[ωB97M-V/SMD//B3LYP-D4] aqueous cleavage of the Si-Si bond of SiH(OSiH3)(SiH3)-SiH3 (a cluster model of silicon's native oxide) by F⁻, with 3 extra explicit water molecules and 1 M etchant, via an associative route (remark: this method missed its lab check; no saddle was found, so a constrained structure stands in for it): electronic energy of the first transition state relative to the separated reactants (Si-F forms) = -22.1 kJ/mol, electronic energy of the second transition state relative to the separated reactants (Si-Si breaks) = -3.7 kJ/mol, electronic energy of the third transition state relative to the separated reactants (Si-O forms) = -3.2 kJ/mol
[ωB97M-V/SMD//B3LYP-D4] Ge–O bond cleavage in GeF₃-OGe(OH)₃ (a cluster model of GeO₂) by HF in aqueous solution, with 3 extra explicit water molecules and 1 M etchant, via an associative route (remark: this method missed its lab check; no saddle was found, so a constrained structure stands in for it): electronic energy of the first transition state relative to the separated reactants (Ge-F forms and H transfer) = -42.4 kJ/mol
[ωB97M-V/SMD//B3LYP-D4] oxidation of the In–P bond in the InP cluster model In(OH)₂(H₂O)-PH₂ by HO₂⁻ in water, with 3 extra water molecules treated explicitly, 1 mol L⁻¹ etchant, oxidation via a multistep mechanism (remark: this method missed its lab check; probably too high, as this functional overestimates saddles with a long O-O bond; includes the metal's uptake of water; the metal may hold too few waters): electronic energy of the first transition state relative to the separated reactants (P-O forms, O-O breaks and 2 H transfers) = 24.3 kJ/mol
[ωB97M-V/SMD//B3LYP-D4] reaction of [BF₂(OH)-OH]⁻ with HF in water that breaks the B-O bond of the anion, dissociative route in 1 M etchant with 3 extra explicit solvent waters (remark: this method missed its lab check; no saddle was found, so a constrained structure stands in for it): electronic energy of the first transition state relative to the separated reactants (B-O breaks) = 9.5 kJ/mol, electronic energy of the second transition state relative to the separated reactants (B-F forms) = 20.0 kJ/mol
[ωB97M-V/SMD//B3LYP-D4] the aqueous cleavage of the Ga-N bond of Ga(OH)2(H2O)-NHGa(OH)2(H2O) (a cluster model of GaN) by H3PO4, 3 further explicit waters, etchant at 1 mol/L, a path on which the metal first binds the new group (remark: this method missed its lab check; no saddle was found, so a constrained structure stands in for it; includes the metal's uptake of water; the metal may hold too few waters; forms with a further bridge, which can be much lower, were left out): electronic energy of the first transition state relative to the separated reactants (Ga-O forms) = -77.3 kJ/mol
[ωB97M-V/SMD//B3LYP-D4] aqueous cleavage of the Ge-Ge bond of GeH2(GeH3)-GeH3 (a cluster model of germanium) by water (helped by F⁻), direct reaction in 1 M etchant without forming an adduct, 3 extra explicit solvent waters (remark: this method missed its lab check; no saddle was found, so a constrained structure stands in for it): electronic energy of the first transition state relative to the separated reactants (Ge-O forms, Ge-Ge breaks and H transfer) = 102.6 kJ/mol
[ωB97M-V/SMD//B3LYP-D4] wet-etch step in which aqueous F⁻ breaks the Si-Br bond of SiH(SiH₃)₂-Br (a model cluster for silicon previously etched with a halogen), with 3 extra explicit water molecules and 1 M etchant, via an associative route (remark: this method missed its lab check; no saddle was found, so a constrained structure stands in for it): electronic energy of the first transition state relative to the separated reactants (Si-F forms) = -28.7 kJ/mol, electronic energy of the second transition state relative to the separated reactants (Si-Br breaks) = -78.5 kJ/mol
[ωB97M-V/SMD//B3LYP-D4] the aqueous cleavage of the Ge-Ge bond of Ge(GeH3)2(OH)-GeH3 (a cluster model of germanium) by F⁻, 3 further explicit waters, etchant at 1 mol/L, direct path with no adduct (remark: this method missed its lab check; no saddle was found, so a constrained structure stands in for it): electronic energy of the first transition state relative to the separated reactants (Ge-F forms and Ge-Ge breaks) = 46.2 kJ/mol
[ωB97M-V/SMD//B3LYP-D4] scission of the Si–Si bond in the Si native oxide model cluster SiH(OSiH₃)(SiH₃)-SiH₃ by aqueous HF₂⁻, with 3 extra explicit water molecules and 1 M etchant, via an associative route (remark: this method missed its lab check; no saddle was found, so a constrained structure stands in for it): electronic energy of the first transition state relative to the separated reactants (Si-F forms) = 17.4 kJ/mol
[ωB97M-V/SMD//B3LYP-D4] cleavage of the Ge–Ge bond in the Ge cluster model Ge(GeH₃)F₂-GeH₃ by aqueous HF₂⁻, with 3 extra explicit water molecules and 1 M etchant, via an associative route (remark: this method missed its lab check; no saddle was found, so a constrained structure stands in for it): electronic energy of the first transition state relative to the separated reactants (Ge-F forms and H transfer) = -22.4 kJ/mol